Simulation summary

bare CoSi2(111), ending in a Si-Co-Si trilayer, Cl atom (in Cl3Ge; bonded to Ge; one of 2 alike) of reacted GeCl4 (split into Cl3Ge (on Co and Si) and Cl (on Co and Si)), coverage 0.91 per nm² / r2SCAN on r2SCAN+rVV10 geometries (remark: other products may be lower) / Bader charge on Cl in the ground state -0.51 e / final-state Bader charge of Cl, including the core-hole charge 0.06 e / increase in the adsorbate's Bader electron population with the core hole (an overestimate of the charge transfer) 0.61 / CLS_max − CLS_min for Cl 2p3/2 over like atoms (initial state) 0.13 eV
hydroxylated m-ZrO<sub>2</sub>(-111), bridging OH coverage 4.5 nm⁻², bis(ethylbenzene)molybdenum adsorbed, 1.33 nm² surface unit cell / optB88-vdW//r2SCAN+rVV10 (remark: not checked against measurements) / E<sub>ads</sub> of the molecule (negative = bound) -1.26 eV
dissociation of gaseous GaF(OH)<sub>2</sub> into GaF(OH) and OH / r2SCAN-D4//ωB97X-D3(BJ) (remark: not checked against measurements) / bond dissociation energy (BDE) at 0 K 4.11 eV
gas-phase negative ion formation via e⁻ + FeBr<sub>2</sub>(CO) → FeBr(CO)⁻ + Br / PBE0-D3(BJ)//ωB97X-D3(BJ) (remark: not checked against measurements) / 0 K thermochemical limit for the reaction 1.54 eV
clean Si(100)-p(2×2) with buckled dimers, In atom (bonded to 2 Si of the surface) of reacted InCl3 (split into In (on Si) and 3 × Cl (on Si)), coverage 0.85 × 10¹⁴ cm⁻² / r2SCAN on r2SCAN+rVV10 geometries (remark: other products may be lower) / Bader charge on In in the ground state 0.51 e
the reaction C2H4* → 2 CH2* on Mo(111) / r2SCAN+rVV10//rev-vdW-DF2 (remark: not checked against measurements) / energy of reaction with all species adsorbed separately 0.21 eV
isolated O<sub>2</sub> molecule on a freestanding monolayer of hexagonal BN with a four-atom nanopore (one nitrogen atom and its three neighbors missing) whose 6 rim atoms are replaced by oxygen, in the van der Waals well / HSE06-D3(BJ) on r2SCAN+rVV10 geometries / net spin moment 2 Bohr magnetons / computed E<sub>LUMO</sub> − E<sub>HOMO</sub> at Γ (68 sheet atoms per periodic cell) 4.05 eV
otherwise clean GaN(10-10), reaction H2(g) + CH3* → H* + CH4(g) (exchange with a surface group; the molecule's H atom bonds to the surface group's C atom, and the rest of the molecule stays on the surface) at a surface Ga atom, a neighbouring N bears H, 1.32 nm² cell / transition-state theory on ωB97M-V//r2SCAN+rVV10 (remark: not checked against measurements) / log10(rate/s⁻¹) per free site from the gas at 1 Torr, 700 °C -3.2 / log10(rate/s⁻¹) per free site from the gas at 1 Torr, 900 °C -2.1 / log10(rate/s⁻¹) per free site from the gas at 1 Torr, 1100 °C -1.3
Ti(NMe2)4 adsorbed on amorphous Si3N4 with 4.3 NH2 and 4.3 NH per nm², coverage 0.86 × 10¹⁴ cm⁻², molecular state / r2SCAN+rVV10 (remark: partly dissociated, with a bond stretched by over 18%; one small patch, and a learned potential made the glass; the surface is metastable, as it has a lower form; a bond of the surface opens) / shortest Ti_ads–N_surf bond distance 2.30 angstrom / shortest N_ads–Si_surf bond distance 1.83 angstrom / largest change in Ti-N bond length on adsorption 0.425 angstrom / largest change in C-N bond length on adsorption 0.043 angstrom / largest change in C-H bond length on adsorption -0.013 angstrom
cation-deficient wurtzite AlN with 2.08% of cation sites vacant to compensate Hf on 6.25% of cation sites, (0001) layer biaxially strained by 0%, one Al<sub>44</sub>Hf<sub>3</sub>N<sub>48</sub> quasirandom cell, no configurational averaging / r2SCAN+rVV10 / mass density 3.889 g/cm^3 / ω<sub>eff</sub>,⊥ of the polar phonons (⊥ c) 649 cm-1 / effective IR-active phonon frequency for E ∥ c 581 cm-1
Si<sub>0.5</sub>Ge<sub>0.5</sub>(100)-(2×1) surface, each dimer atom capped by one F, etch step (*Si)SiF3 + *Ge-F → *Si + *Ge + SiF4(g) (SiF4 leaving, with a neighbour's F; once the site has reacted with 2 F2), initial bond lengths of one Si at the site: Si–F 1.56, 1.59 and 1.60 Å, Si–Si 2.34 Å, 1.22 nm² surface cell / r2SCAN+rVV10 (remark: this method missed its lab check on barriers; one random arrangement of the alloy) / ΔE‡ 0.78 eV / reverse barrier from an intermediate 1.10 eV
CuBi in Pmma, #51, structure optimized with r2SCAN, axes chosen so that c > a > b / PBEsol + Boltzmann transport with a constant mean free path (remark: the same calculation in r2SCAN missed its lab check; without dispersion, so weakly bound layers or chains may lie too far apart; so anisotropic that a polycrystal's value can lie far from the mean) / weak-field ordinary Hall coefficient at 295 K with the magnetic field along the a axis 2.57 ×10⁻¹⁰ m³/C / ordinary R<sub>H</sub> (B ∥ b, B → 0, 295 K) -5.21 ×10⁻¹⁰ m³/C / low-field ordinary Hall coefficient R<sub>H</sub> at 295 K for B ∥ c 0.733 ×10⁻¹⁰ m³/C / direction-averaged initial slope dρ_H/dB of the ordinary Hall resistivity at 295 K (negative if electron-like) -0.636 ×10⁻¹⁰ m³/C